[r²SCAN+rVV10//rev-vdW-DF2] reaction Ni(EtCp)* + O* → Ni* + cyclo[C(CH2CH3)(O)CHCHCHCH]* on Ni(111) (remark: the same calculation in rev-vdW-DF2 missed its lab check; close to its periodic image, so may depend on the cell's size; DFT didn't follow the whole path): activation barrier from the separately adsorbed reactants = 1.87 eV